First-principles data

compound  system  theory  remark  result
(2×1)-reconstructed Si(100) carrying one Cl on every dimer atom  etch step (*Ge)2SiCl2 + HCl(g) → (*Ge)SiCl3 + *GeH (HCl breaking the Si-Ge back bond; once the site has reacted with 1 Cl2; Ge in place of two of the site's Si neighbours), 1.18 nm² surface cell  transition-state theory on RPBE//r2SCAN+rVV10  r2SCAN+rVV10 missed its lab check on barriers; a lower path may exist; includes the strain of a crowded layer  log10 of the pseudo-first-order rate constant in s⁻¹ per free site, from the gas at 1 Torr and 25 °C -36.4; log10 of the pseudo-first-order rate constant in s⁻¹ per free site, from the gas at 1 Torr and 250 °C -19.7; log10 of the pseudo-first-order rate constant in s⁻¹ per free site, from the gas at 1 Torr and 600 °C -10.7
hydroxylated α-cristobalite SiO2(101) (4.9 OH/nm², single silanols)  etch step (*NH)(*O)2SiF + CH3F(g) → (*NH)(*O)SiF2 + *OCH3 (CH3F breaking the Si-O back bond; NH in place of one of the site's O neighbours), 1.63 nm² surface cell  transition-state theory on RPBE//r2SCAN+rVV10  r2SCAN+rVV10 missed its lab check on barriers  common logarithm of the rate in s⁻¹ per empty site for crossing the barrier from the gas at 1 Torr and 25 °C -59.0; common logarithm of the rate in s⁻¹ per empty site for crossing the barrier from the gas at 1 Torr and 250 °C -33.1; common logarithm of the rate in s⁻¹ per empty site for crossing the barrier from the gas at 1 Torr and 600 °C -19.1